the aqueous reaction NH2OH + SiH3(GeH3) → GeH3(ONH2) + SiH4 (undissociated molecules at 1 mol/L in pure water, no explicit solvent) was studied in r2SCAN-D4/SMD//B3LYP-D4 (remark: checked against only a few measurements), where its G(products) − G(reactants) at 25 °C equals 0.5 kJ/mol. the solution-phase reaction H₂O₂ + Cd(OH)(TeH)(H₂O)₂ → H₂O + Cd(OH)(OTeH)(H₂O)₂ (solvent: water) (un-ionized molecules at 1 M in pure water, without explicit solvation) was studied in LC-ωPBE-D3(BJ)/SMD//B3LYP-D4 (remark: checked against only a few measurements), where its G(products) − G(reactants) at 25 °C equals -151.5 kJ/mol. the conversion of Si(OH)(CH₃)₂(OSi(OH)₃) and H₂O₂ into Si(OH)(CH₃)₂(OOH) and Si(OH)₄ in water (un-ionized molecules at 1 M in pure water, without explicit solvation) was studied in r2SCAN-D4/SMD//B3LYP-D4 (remark: checked against only a few measurements), where its G(products) − G(reactants) at 25 °C equals 16.3 kJ/mol. Within r2SCAN-D4/SMD//B3LYP-D4, the solution-phase reaction H₂O + Si(OH)₃(SiH₂SiH₃) → Si(OH)₄ + Si₂H₆ (solvent: water) (un-ionized molecules at 1 M in pure water, without explicit solvation) (remark: checked against only a few measurements) is found to have a G(products) − G(reactants) at 25 °C of -121.6 kJ/mol. Within ωB97M-V/C-PCM//B3LYP-D4, the reaction in water with reactants Si(OCH₃)(OSiH₃)₃ and H₃PO₄ and products Si(OCH₃)(OSiH₃)₂(OP(O)(OH)₂) and SiH₃(OH) (un-ionized molecules at 1 M in pure water, without explicit solvation) (remark: checked against only a few measurements) is found to have a G(products) − G(reactants) at 25 °C of 10.0 kJ/mol. Within ωB97M-V/C-PCM//B3LYP-D4, the solution-phase reaction HOCl + SiH(SiH₃)(OSiH₃)₂ → HCl + SiH(OSiH₃)₃ (solvent: water) (un-ionized molecules at 1 M in pure water, without explicit solvation) (remark: checked against only a few measurements) is found to have a G(products) − G(reactants) at 25 °C of -471.8 kJ/mol. Within ωB97M-V/SMD//B3LYP-D4, the aqueous reaction H2O + C6H16OSi4 (SMILES O[Si]12C[SiH]3C[SiH](C[SiH](C3)C1)C2) → C6H18O2Si4 (SMILES C[SiH]1C[SiH]2C[SiH](C1)C[Si](O)(O)C2) (un-ionized molecules at 1 M in pure water, without explicit solvation) (remark: checked against only a few measurements) is found to have a G(products) − G(reactants) at 25 °C of -61.4 kJ/mol and an electronic reaction energy of -88.9 kJ/mol. Within LC-ωPBE-D3(BJ)/SMD//B3LYP-D4, the solution-phase reaction CH₃C(O)OOH + GeF₂(OH)(SiH₃) → CH₃COOH + GeF₂(OH)(OSiH₃) (solvent: water) (un-ionized molecules at 1 M in pure water, without explicit solvation) (remark: checked against only a few measurements) is found to have a G(products) − G(reactants) at 25 °C of -418.0 kJ/mol. Within ωB97M-V/C-PCM//B3LYP-D4, the aqueous reaction CH3C(O)OOH + Si(OH)(GeH3)2(SiH3) → CH3COOH + Si(OH)(GeH3)(SiH3)(OGeH3) (undissociated molecules at 1 mol/L in pure water, no explicit solvent) (remark: checked against only a few measurements) is found to have a G(products) − G(reactants) at 25 °C of -443.6 kJ/mol. Within LC-ωPBE-D3(BJ)/SMD//B3LYP-D4, the solution-phase reaction NH₂OH + Ge(OH)₃(GeH₃) → Ge(OH)₃(ONH₂) + GeH₄ (solvent: water) (un-ionized molecules at 1 M in pure water, without explicit solvation) (remark: checked against only a few measurements) is found to have a G(products) − G(reactants) at 25 °C of 6.9 kJ/mol. H₂O + Si(OH)₃(SiH(SiH₃)₂) → Si(OH)₄ + SiH₂(SiH₃)₂ (in water) (un-ionized molecules at 1 M in pure water, without explicit solvation) was studied in ωB97M-V/C-PCM//B3LYP-D4 (remark: checked against only a few measurements), where its G(products) − G(reactants) at 25 °C equals -124.3 kJ/mol. the aqueous reaction H2O2 + W(O)2(OH)(NHW(O)2(OH)) → W(O)2(OH)(NH2) + W(O)2(OH)(OOH) (undissociated molecules at 1 mol/L in pure water, no explicit solvent) was studied in ωB97M-V/SMD//B3LYP-D4 (remark: checked against only a few measurements), where its G(products) − G(reactants) at 25 °C equals -33.3 kJ/mol and its electronic reaction energy equals -38.0 kJ/mol. the aqueous reaction H3PO4 + Hf(OH)3(OHfF3) → P(O)(OH)2(OHfF3) + Hf(OH)4 (undissociated molecules at 1 mol/L in pure water, no explicit solvent) was studied in PBE0-D3(BJ)/SMD//B3LYP-D4 (remark: checked against only a few measurements), where its G(products) − G(reactants) at 25 °C equals 2.7 kJ/mol. the solution-phase reaction H₃PO₄ + Ge(OH)(OGeOH) → P(O)(OH)₂(OGeOH) + Ge(OH)₂ (solvent: water) (un-ionized molecules at 1 M in pure water, without explicit solvation) was studied in PBE0-D3(BJ)/SMD//B3LYP-D4 (remark: checked against only a few measurements), where its G(products) − G(reactants) at 25 °C equals -15.5 kJ/mol. the solution-phase reaction H₃PO₄ + Si(OH)₃(OIn(OH)₂(H₂O)) = P(O)(OH)₂(OIn(OH)₂(H₂O)) + Si(OH)₄ (forward direction, solvent: water) (un-ionized molecules at 1 M in pure water, without explicit solvation) was studied in ωB97M-V/SMD//B3LYP-D4 (remark: checked against only a few measurements), where its G(products) − G(reactants) at 25 °C equals -31.8 kJ/mol and its electronic reaction energy equals -36.6 kJ/mol. Within PBE0-D3(BJ)/SMD//B3LYP-D4, the solution-phase reaction NH₂OH + SiH(OH)₂(SiH₃) → Si(OH)₂(ONH₂)(SiH₃) + H₂ (solvent: water) (un-ionized molecules at 1 M in pure water, without explicit solvation) (remark: checked against only a few measurements) is found to have a G(products) − G(reactants) at 25 °C of -70.9 kJ/mol. Within DLPNO-CCSD(T)/CBS//B3LYP-D4 plus ωB97M-V/SMD solvation, the solution-phase reaction CH₃C(O)OOH + SiF₂(OH)(CH₃) → CH₃COOH + SiF₂(OH)(OCH₃) (solvent: water) (un-ionized molecules at 1 M in pure water, without explicit solvation) (remark: checked against only a few measurements) is found to have a G(products) − G(reactants) at 25 °C of -327.0 kJ/mol. the aqueous reaction H2O2 + Y(OH)2(OHf(OH)3)(H2O) → Hf(OH)3(OOH) + Y(OH)3(H2O) (undissociated molecules at 1 mol/L in pure water, no explicit solvent) was studied in LC-ωPBE-D3(BJ)/SMD//B3LYP-D4 (remark: checked against only a few measurements), where its G(products) − G(reactants) at 25 °C equals 13.3 kJ/mol. Within DLPNO-CCSD(T)/CBS//B3LYP-D4 plus ωB97M-V/SMD solvation, HF + SiF₃(OAl(OH)₂(H₂O)) → SiF₄ + Al(OH)₃(H₂O) (in water) (un-ionized molecules at 1 M in pure water, without explicit solvation) (remark: checked against only a few measurements; the continuum hydrates HF too weakly) is found to have a G(products) − G(reactants) at 25 °C of 14.5 kJ/mol. the solution-phase reaction HF + Hf(OH)₃(NH₂) → NH₃ + HfF(OH)₃ (solvent: water) (un-ionized molecules at 1 M in pure water, without explicit solvation) was studied in r2SCAN-D4/SMD//B3LYP-D4 (remark: checked against only a few measurements; the continuum hydrates HF too weakly), where its G(products) − G(reactants) at 25 °C equals -129.6 kJ/mol. the solution-phase reaction Si(OH)(CH₃)₂(OSiH₃) + H₂O₂ → Si(OH)(CH₃)₂(OOH) + SiH₃(OH) (solvent: water) (un-ionized molecules at 1 M in pure water, without explicit solvation) was studied in ωB97M-V/SMD//B3LYP-D4 (remark: checked against only a few measurements), where its G(products) − G(reactants) at 25 °C equals 22.5 kJ/mol and its electronic reaction energy equals 25.3 kJ/mol. Within ωB97M-V/SMD//B3LYP-D4, the solution-phase reaction H₂O₂ + Si(OH)₃(SiH₂PH₂) → H₂O + Si(OH)₃(OSiH₂PH₂) (solvent: water) (un-ionized molecules at 1 M in pure water, without explicit solvation) (remark: checked against only a few measurements) is found to have a G(products) − G(reactants) at 25 °C of -550.4 kJ/mol and an electronic reaction energy of -567.1 kJ/mol. Within DLPNO-CCSD(T)/CBS//B3LYP-D4 plus ωB97M-V/SMD solvation, the solution-phase reaction HF + Zr(OH)(OSiH₃)₃ → SiH₃(OH) + ZrF(OH)(OSiH₃)₂ (solvent: water) (un-ionized molecules at 1 M in pure water, without explicit solvation) (remark: checked against only a few measurements; the continuum hydrates HF too weakly) is found to have a G(products) − G(reactants) at 25 °C of -30.8 kJ/mol. the solution-phase reaction Br₂ + Al(OH)₂(PH₂)(H₂O) → PH₂Br + AlBr(OH)₂(H₂O) (solvent: water) (un-ionized molecules at 1 M in pure water, without explicit solvation) was studied in LC-ωPBE-D3(BJ)/SMD//B3LYP-D4 (remark: checked against only a few measurements), where its G(products) − G(reactants) at 25 °C equals -243.6 kJ/mol.